[DFT (PBEsol)] monoclinic AgAlSe₂O₈ [C2/m, No. 12], In at the Al position (In_Al), 1 out of 4: substitution energy E_sub = 3.67 eV
[DFT (r2SCAN)] tetragonal MgLa₂Zn₃In₄ [P4̄m2, No. 115], neutral In vacancy (V_In) (site 1 of 3), supercell size: 30 atoms, reference: pure elements: defect formation enthalpy ΔH_f = 1.57 eV
[hybrid DFT (HSE06)] monoclinic Fe₂InGa₃Se₈ [C2, No. 5]: net magnetic moment μ = 0.57 μ_B/atom
[DFT (r2SCAN)] rhombohedral CsPbAs(010) slab [R3m, No. 160], slab thickness = 6.5 Å: EA = 2.44 eV